Calculated properties

formula  symmetry  theory  zero-frequency electronic refractive index  electronic part of the relative permittivity (ε_el)  n(589 nm)  optical birefringence (λ → ∞)  birefringence value (Δn) at λ = 589 nm  direct absorption onset at α = 1 μm⁻¹ [eV]
Na2ZnSiTe4  I-42m  r2SCAN+rVV10 shifted to the HSE06 gap  2.79  7.79  3.19  0.313  0.442  2.03